First-principles data

## trigonal Ir2Ni (P-3m1)
r2SCAN meta-GGA results
electronic density of states near the Fermi level (within about 0.2 eV): 1.089 states/eV per atom
avg. Fermi velocity vF: 4.447 10⁵ m/s
spin polarisation near the Fermi level: -23.29 %
largest local spin magnetic moment μ_spin: 0.559 μ_B
intraband plasma frequency ωp (isotropic average): 7.935 eV
ab-plane unscreened plasma frequency: 8.100 eV

## Sr2NiCu (R3m)
DFT (PBEsol) results
bulk modulus: 27 GPa